GGA-PBEsol predicts that Co2AgCu (R-3m) (spins up-down-up-down) has a mean nearest-neighbour (NN) spacing of 2.520 Å.